Calculated properties

1. cubic CoSnTcTi [F-43m]: TASK electronic DOS in a window of about ±0.2 eV centered on the Fermi energy 0.192 states/eV per atom, ⟨vF⟩ 1.748 10⁵ m/s
2. orthorhombic Ag12AuSn3 [Amm2]: r²SCAN electronic DOS in a window of about ±0.4 eV centered on the Fermi energy 0.277 states/eV per atom
3. hexagonal Al3Ga2Mg3Pd [P-62m]: PET-OMat-S (machine-learned potential) formation energy -0.3 eV per atom
4. orthorhombic Cd7SeTe7Zn [Pmm2]: Stillinger-Weber (force field) mean atomic volume 32 Å^3/atom
5. monoclinic Al3CuY2 [Cm]: vdW-DF3-opt1 computed band gap Eg 0.0 eV
6. Sn6GaBi [P4/mmm]: GAM electronic DOS in a window of about ±0.4 eV centered on the Fermi energy 0.557 states/eV per atom
7. Rb2InBiBr6 [R3], Sr substituting for Rb (site 1 of 2), 1 in 6: MVS computed max. energy gap near EF 1.435 eV, computed energy gap between occupied and unoccupied states 0.000 eV
8. monoclinic CoMn2S6 [C2/m]: HSE12s magnetization M 0.6 μB per atom
9. cubic CoFe3Sn4 [Im-3m]: OFR2 (remark: not the ground state) magnetization M 0.3 μB per atom
10. Ti4Au4Al3In [Imm2]: PBEsol transverse acoustic velocity vT in polycrystalline form 2.429 km s⁻¹, θD from the mean sound velocity 318.2 K
11. orthorhombic MoNb4TaW10 [Amm2]: PET-OMat-S (machine-learned potential) GH 93.30 GPa, E_Hill 249.3 GPa, maximum zone-centre vibrational frequency of the computational cell 263.2 1/cm, mixing energy relative to TaNb2W5 and MoNb2W5 in the Cmcm structure -0.853 meV per atom, Poisson's ratio νH in the Hill approximation 0.336, longitudinal wave speed cL in a polycrystal 4.946 km s⁻¹
12. tetragonal Hf4N4Sc [I4/m], neutral V_Sc center, supercell size: 36 atoms: PBEsol electronic DOS in a window of about ±0.4 eV centered on the Fermi energy 0.308 states/eV per atom
13. SrPt3Si2 [P63/mmc]: mBEEF (remark: doubtful) electronic DOS in a window of about ±0.4 eV centered on the Fermi energy 0.396 states/eV per atom
14. L12 Fe3Ni [Pm-3m], (111) surface, 6.0 Å film: PBEsol specific surface energy 2.6 J m⁻²
15. tetragonal Br5Cs2NbS [I4mm], Bi_S center, 1 of 4 replaced: r2SCAN+D3(BJ) (remark: doubtful: the run may have ended in a false, metastable or unconverged electronic or spin state) computed max. energy gap near EF 0.909 eV, computed energy gap between occupied and unoccupied states 0.000 eV
16. monoclinic AuNaSe2(010) surface [P21/c], 16.7 Å thick: vdW-DF3-opt2 ionization energy 5.1 eV